- Al2NP [P3m1], (11-20) surface, 5.2 Å film: DFT (PBEsol) IP 5.38 eV
- MoSeTe [P6₃mc], sheet, 3 layers: LDA+SOC (remark: doubtful) IP 3.89 eV
- Bi₃SbTe₆, Sb_Bi⁰ defect (site 1 of 3) in a sheet, 20-atom cell: HSE06 hybrid DFT (remark: doubtful) IP 5.58 eV
- ordered W₀.₅Mo₀.₅Te₂, Mo_W⁰ defect in a sheet, under +0.8% of biaxial strain in its plane, 36-atom cell: DFT-LDA IP 5.17 eV